Computed values

r2SCAN+U predicts that LaMnF6 [P21/m, monoclinic] has a crystal density of 4.73 g cm⁻³ and an E_hull (compound itself excluded from the hull) of 35 meV/atom.

r2SCAN meta-GGA predicts that Au2TaF3 [Cm, monoclinic] has a crystal density of 9.61 g cm⁻³, an E_hull (compound itself excluded from the hull) of 225 meV/atom, a cohesive energy of 4.78 eV per atom and a DOS at EF of 0.39 per eV per atom.

r2SCAN+rVV10 gives NaHgAs [P21/m, monoclinic] a crystal density of 6.38 g cm⁻³, an E_hull (compound itself excluded from the hull) of 37 meV/atom and a cohesive energy of 1.95 eV per atom.

r2SCAN+U predicts that HgNiO2 [P63/mmc, hexagonal] has a crystal density of 9.35 g cm⁻³.